Relaxed structures from a DFT study of SiCl adsorbed on Ru/Si-terminated CsCl-type RuSi(110) precovered with 14.4 F per nm²

They can include metastable forms and reference structures, such as a clean host or a free molecule. Learned potentials proposed many of the starting structures, and made any amorphous part.

A slab (ClF14Ru32Si33), relaxed in rev-vdW-DF2 with the first 32 atoms held:
80
Lattice="10.1525 0 0 -3.3842 9.5719 0 0 0 22.5" pbc="T T F"
Ru 0.846 1.196 6
Si 3.384 1.196 6
Ru 5.922 1.196 6
Si 8.46 1.196 6
Si 0 3.59 6
Ru 2.538 3.59 6
Si 5.076 3.59 6
Ru 7.614 3.59 6
Ru -0.846 5.982 6
Si 1.692 5.982 6
Ru 4.23 5.982 6
Si 6.768 5.982 6
Si -1.692 8.375 6
Ru 0.846 8.375 6
Si 3.384 8.375 6
Ru 5.922 8.375 6
Si 0 0 8.072
Ru 2.538 0 8.072
Si 5.076 0 8.072
Ru 7.614 0 8.072
Ru -0.846 2.393 8.072
Si 1.692 2.393 8.072
Ru 4.23 2.393 8.072
Si 6.768 2.393 8.072
Si -1.692 4.786 8.072
Ru 0.846 4.786 8.072
Si 3.384 4.786 8.072
Ru 5.922 4.786 8.072
Ru -2.538 7.179 8.072
Si 0 7.179 8.072
Ru 2.538 7.179 8.072
Si 5.076 7.179 8.072
Ru 5.928 1.151 10.044
Ru 7.638 3.591 10.021
Ru -0.877 5.96 10.029
Ru 5.918 8.345 10.022
Ru 0.867 8.392 9.991
Ru 0.831 1.18 10.065
Ru 2.513 3.588 10.075
Si 5.139 3.563 10.069
Ru 4.186 5.947 10.089
Si 1.601 6.008 10.146
Si -1.693 8.35 10.136
Si 8.413 1.186 10.206
Si 0.044 3.548 10.243
Si 3.423 8.304 10.214
Si 3.311 1.216 10.265
Si 6.659 6.022 10.252
Si 8.387 4.803 12.028
Ru 2.321 7.169 12.046
Ru 4.375 2.446 12.055
Ru 5.842 4.636 12.053
Si 3.233 4.732 12.103
Ru -2.468 7.237 12.053
Ru -0.755 9.394 12.108
Ru 4.326 9.461 12.051
Si 5.231 0.053 12.219
Ru 9.146 2.42 12.212
Ru 0.72 4.934 12.252
Si 0.326 0.472 12.724
Si 2.677 1.761 13.518
F 6.125 2.881 13.717
Si 0.714 3.096 13.731
F 5.904 6.428 13.657
F 5.608 0.296 13.809
F 0.33 7.992 13.834
F 4.803 8.417 13.922
Si 0.042 6.358 14.041
Si 7.756 2.632 14.125
F -1.584 6.592 14.247
F 2.978 7.088 14.315
F -3.074 9.518 14.275
Si 4.591 6.863 14.642
F 4.317 5.264 14.867
F 3.204 1.405 14.994
F 7.904 3.988 14.983
F 7.678 1.467 15.204
F 0.556 6.15 15.53
Cl 0.567 3.084 15.787
F 5.036 7.311 16.084

A slab (ClF14Ru32Si33), relaxed in rev-vdW-DF2 with the first 32 atoms held:
80
Lattice="10.1525 0 0 -3.3842 9.5719 0 0 0 22.5" pbc="T T F"
Ru 0.846 1.196 6
Si 3.384 1.196 6
Ru 5.922 1.196 6
Si 8.46 1.196 6
Si 0 3.59 6
Ru 2.538 3.59 6
Si 5.076 3.59 6
Ru 7.614 3.59 6
Ru -0.846 5.982 6
Si 1.692 5.982 6
Ru 4.23 5.982 6
Si 6.768 5.982 6
Si -1.692 8.375 6
Ru 0.846 8.375 6
Si 3.384 8.375 6
Ru 5.922 8.375 6
Si 0 0 8.072
Ru 2.538 0 8.072
Si 5.076 0 8.072
Ru 7.614 0 8.072
Ru -0.846 2.393 8.072
Si 1.692 2.393 8.072
Ru 4.23 2.393 8.072
Si 6.768 2.393 8.072
Si -1.692 4.786 8.072
Ru 0.846 4.786 8.072
Si 3.384 4.786 8.072
Ru 5.922 4.786 8.072
Ru -2.538 7.179 8.072
Si 0 7.179 8.072
Ru 2.538 7.179 8.072
Si 5.076 7.179 8.072
Ru 4.205 5.975 9.937
Si -1.707 8.373 10.021
Ru 5.878 8.359 9.975
Ru 0.824 1.153 10.063
Ru 5.932 1.182 10.088
Ru 2.574 3.535 10.067
Si 5.101 3.675 10.149
Ru 7.638 3.663 10.092
Ru -0.918 6.048 10.121
Si 3.438 8.332 10.129
Ru 0.902 8.458 10.144
Si 8.399 1.257 10.192
Si 0.073 3.523 10.161
Si 1.684 6.038 10.177
Si 6.71 6.017 10.199
Si 3.246 1.167 10.538
Ru 2.838 6.947 12.03
Ru 4.651 9.43 12.042
Ru 4.549 2.463 12.102
Ru 0.875 4.839 12.11
Ru 5.623 5.092 12.087
Si 2.228 9.274 12.147
Ru 9.252 2.409 12.199
Si -1.552 4.715 12.215
Ru 6.827 7.663 12.193
Ru -1.114 9.03 12.159
Si 3.223 4.472 12.658
Si 0.209 0.425 13.037
Si 2.695 1.543 13.336
F 8.155 5.394 13.643
F 5.1 0.002 13.654
F 6.149 2.567 13.696
Si 0.856 3.06 13.66
F -0.264 7.69 13.687
Si 0.663 6.318 13.939
Si 7.755 2.185 13.99
F 3.383 4.371 14.292
F 2.11 7.027 14.279
Si 5.938 6.975 14.295
F 7.573 0.61 14.396
F 5.723 5.355 14.45
F 0.189 0.31 14.663
F 3.183 1.19 14.827
F 4.607 7.582 14.912
F 7.112 7.264 15.332
F 7.92 2.928 15.384
F 0.128 5.964 15.39
Cl 0.811 3.134 15.701

A slab (ClF14Ru32Si33), relaxed in rev-vdW-DF2 with the first 32 atoms held:
80
Lattice="10.1525 0 0 -3.3842 9.5719 0 0 0 22.5" pbc="T T F"
Ru 0.846 1.196 6
Si 3.384 1.196 6
Ru 5.922 1.196 6
Si 8.46 1.196 6
Si 0 3.59 6
Ru 2.538 3.59 6
Si 5.076 3.59 6
Ru 7.614 3.59 6
Ru -0.846 5.982 6
Si 1.692 5.982 6
Ru 4.23 5.982 6
Si 6.768 5.982 6
Si -1.692 8.375 6
Ru 0.846 8.375 6
Si 3.384 8.375 6
Ru 5.922 8.375 6
Si 0 0 8.072
Ru 2.538 0 8.072
Si 5.076 0 8.072
Ru 7.614 0 8.072
Ru -0.846 2.393 8.072
Si 1.692 2.393 8.072
Ru 4.23 2.393 8.072
Si 6.768 2.393 8.072
Si -1.692 4.786 8.072
Ru 0.846 4.786 8.072
Si 3.384 4.786 8.072
Ru 5.922 4.786 8.072
Ru -2.538 7.179 8.072
Si 0 7.179 8.072
Ru 2.538 7.179 8.072
Si 5.076 7.179 8.072
Ru 7.622 3.583 9.998
Ru -0.876 5.946 10.035
Ru 4.219 5.968 10.011
Ru 0.852 8.383 10.013
Ru 5.944 8.372 10.017
Ru 5.911 1.137 10.063
Ru 0.81 1.157 10.068
Ru 2.52 3.584 10.054
Si -1.676 8.321 10.073
Si 3.433 8.336 10.149
Si 8.373 1.14 10.197
Si 0.047 3.553 10.162
Si 5.105 3.567 10.166
Si 1.63 5.996 10.235
Si 3.28 1.216 10.254
Si 6.655 5.998 10.262
Ru -2.516 7.248 12.027
Ru 2.504 7.249 12.008
Ru 4.237 2.374 12.106
Ru 9.159 2.42 12.108
Ru 6.052 4.592 12.057
Si 8.428 4.812 12.086
Ru -0.841 9.347 12.066
Ru 4.293 9.411 12.146
Ru 0.74 4.84 12.227
Si 1.734 9.541 12.275
Si 0.095 0.238 12.507
Si 2.796 4.023 13.045
F 3.968 6.308 13.399
Si 2.534 1.561 13.593
Si 7.523 1.772 13.617
F 6.042 2.536 13.723
F -0.436 7.752 13.718
Si 0.533 2.98 13.768
F 1.812 9.442 13.932
Si 0.294 6.267 14.055
F 0.204 0.103 14.157
F 6.76 7.18 14.155
F 4.698 8.318 14.154
F 5.707 5.134 14.278
Si 5.202 6.733 14.464
F 3.15 4.272 14.617
F 1.525 6.743 14.966
F 2.942 1.159 15.088
F -0.832 5.769 15.088
F 7.708 1.41 15.155
Cl 0.284 3.043 15.799
F 4.842 6.69 15.991

A slab (F14Ru32Si32), relaxed in rev-vdW-DF2 with the first 32 atoms held:
78
Lattice="10.1525 0 0 -3.3842 9.5719 0 0 0 22.5" pbc="T T F"
Ru 0.846 1.196 6
Si 3.384 1.196 6
Ru 5.922 1.196 6
Si 8.46 1.196 6
Si 0 3.59 6
Ru 2.538 3.59 6
Si 5.076 3.59 6
Ru 7.614 3.59 6
Ru -0.846 5.982 6
Si 1.692 5.982 6
Ru 4.23 5.982 6
Si 6.768 5.982 6
Si -1.692 8.375 6
Ru 0.846 8.375 6
Si 3.384 8.375 6
Ru 5.922 8.375 6
Si 0 0 8.072
Ru 2.538 0 8.072
Si 5.076 0 8.072
Ru 7.614 0 8.072
Ru -0.846 2.393 8.072
Si 1.692 2.393 8.072
Ru 4.23 2.393 8.072
Si 6.768 2.393 8.072
Si -1.692 4.786 8.072
Ru 0.846 4.786 8.072
Si 3.384 4.786 8.072
Ru 5.922 4.786 8.072
Ru -2.538 7.179 8.072
Si 0 7.179 8.072
Ru 2.538 7.179 8.072
Si 5.076 7.179 8.072
Ru 0.815 1.171 9.966
Ru 2.547 3.604 9.957
Ru 4.211 5.956 10.019
Ru 5.928 8.36 10.019
Ru 5.882 1.164 10.102
Si 0.011 3.564 10.07
Ru 7.61 3.575 10.051
Ru -0.923 5.959 10.137
Si 3.466 8.324 10.144
Si -1.615 8.377 10.143
Ru 0.86 8.35 10.067
Si 3.287 1.21 10.156
Si 5.1 3.556 10.207
Si 6.667 5.938 10.189
Si 8.394 1.179 10.261
Si 1.628 5.989 10.256
Ru 3.942 2.501 12.02
Ru 2.67 7.153 12.042
Ru 7.278 7.338 12.046
Ru 2.382 0.036 12.057
Ru -0.695 2.319 12.12
Ru 0.992 4.576 12.112
Ru 5.966 4.71 12.097
Ru 4.32 9.405 12.072
Si 5.002 0.075 12.172
Si -1.476 4.631 12.306
Si 3.434 4.824 12.642
Si 10.136 0.025 12.829
Si 1.615 2.272 12.933
F 6.502 2.832 13.706
F -0.386 7.348 13.731
F 4.844 0.276 13.792
F -1.728 5.081 13.88
Si 0.754 6.189 13.905
Si 7.963 2.108 13.957
Si 6.253 6.885 14.168
F 2.031 7.199 14.235
F 7.416 0.59 14.289
F 3.434 4.833 14.272
F 5.895 5.291 14.336
F 4.798 7.537 14.394
F -0.013 0.052 14.465
F 1.869 2.182 14.527
F 0.519 5.52 15.323
F 8.433 2.63 15.377
F 7.14 7.157 15.451
